Computed values

1. Si: the Si(001) surface with 1 B, 2 Cl and 1 H added, structure abcf92: PBEsol energy relative to the initial configuration 0.12 eV
2. HfO2: polar orthorhombic HfO2 with 4 C and 1 N added, and 3 O removed, in charge state +1, structure dc08b4: PBEsol energy relative to the initial configuration 0.00 eV